r2SCAN+rVV10 run on P-doped silica glass (PSG, atomic P/Si = 1/8, Si32P4O74 supercell), one HF molecule, at rest in the lowest-energy site of one cell, centered 2.23 Å from the nearest atom of the pristine glass, shortest contact H–O 1.48 Å (remark: the glass is a bond-switching model) finished: harmonic vibrational frequency of the guest's highest mode with the glass atoms frozen = 3010 cm^-1, 2nd highest harmonic vibrational wavenumber of the guest in the rigid glass = 940 cm^-1, 3rd highest harmonic frequency of the guest (host atoms fixed) = 880 cm^-1, rigid-host harmonic frequency ω of guest mode 4 (in descending order of frequency) = 290 cm^-1, rigid-host harmonic frequency ω of guest mode 5 (in descending order of frequency) = 110 cm^-1, rigid-host harmonic frequency ω of guest mode 6 (in descending order of frequency) = 70 cm^-1
r2SCAN run on AlN:Ca,Ta (16.7 and 8.33 cat%, respectively), layered hexagonal structure with the layers fixed flat, fully relaxed Al36Ca8Ta4N48 supercell, one special quasi-random structure (remark: not checked against measurements) finished: cell parameter a = 3.457 Å, c-axis length = 4.290 Å